Computed values

HSE06 on r2SCAN+rVV10 geometries gives monoclinic (P21/c) ZrO2 with Er on 12.5% of the cation sites and compensating vacancies on 3.12% of the O sites (stress-free, one quasi-random Zr28Er4O62 cell) (remark: not checked against measurements; 4f levels left out) a calculated bandgap energy (counting any defect levels) of 5.04 eV.

HSE06 on r2SCAN+rVV10 geometries gives polar orthorhombic (Pca21) ZrO2 with Cr on 12.5% of the cation sites and compensating vacancies on 3.12% of the O sites (stress-free, one quasi-random Zr28Cr4O62 cell, uniform polarization reversal with the polar and spacer layers swapping roles) a calculated bandgap energy (at the transition state) of 3.37 eV.